- 3C-SiC (F-43m) with In on 6.25% of the C sites (3.0×10²¹ cm⁻³), periodic array of neutral dopants, at the undoped r2SCAN lattice, no spin-orbit coupling: TASK on r²SCAN geometries (remark: not checked against measurements) band velocity relative to the undoped band's (corrected for the array's band folding, valence band, at the level that one hole per dopant would reach) 0.99, spectral weight kept by the valence band after unfolding, at the nominal E$_{F}$ for one hole per dopant 56 %, share of the band on In (valence band, at the level that one hole per dopant would reach) 0.7 %, share of the band on the replaced atom before doping (valence band, at the level that one hole per dopant would reach) 4.5 %
- tetragonal SnO$_{2}$ (P42/mnm) doped with 5.7×10²⁰ cm⁻³ H (1.04% of the O sites), neutral dopants in a periodic supercell, undoped r2SCAN lattice parameters, without SOC: LAK on r²SCAN geometries (remark: not checked against measurements) folding-corrected band slope dE/dk at the Fermi surface relative to the undoped band's 0.89, retained spectral weight (unfolded band, Fermi surface) 92 %, relative H weight in the band's Fermi-surface states 0.4 %, contribution of the replaced host atom to the band at the Fermi surface before doping 0.4 %
- Bi-substituted InAs (F-43m, As-site dopant fraction 6.25%, dopant concentration 1.1×10²¹ cm⁻³), neutral dopant repeated periodically, cell clamped at the dopant-free r2SCAN+rVV10 lattice, SO coupling ignored: LAK on r²SCAN geometries (remark: not checked against measurements) doped-to-undoped conduction band velocity ratio at the filling level for one electron per dopant, corrected for supercell band folding 1, unfolded CB spectral weight at E$_{F}$ assuming 1 e⁻ per dopant 95 %, projection of the conduction band onto Bi atoms at the Fermi energy for one electron per dopant atom 2.2 %, percentage contribution of the replaced atom to the undoped conduction band, at the level it would fill to if each dopant gave one electron 2.9 %
- 7.6×10²⁰ cm⁻³ As-doped SiC (polytype 3C, F-43m, C-site dopant fraction 1.56%), neutral dopants in a periodic supercell, undoped r2SCAN lattice parameters, without SOC: LAK on r²SCAN geometries (remark: not checked against measurements) folding-corrected band slope dE/dk at the Fermi surface relative to the undoped band's 1.01, retained spectral weight (unfolded band, Fermi surface) 88 %, relative As weight in the band's Fermi-surface states 2.0 %, contribution of the replaced host atom to the band at the Fermi surface before doping 0.4 %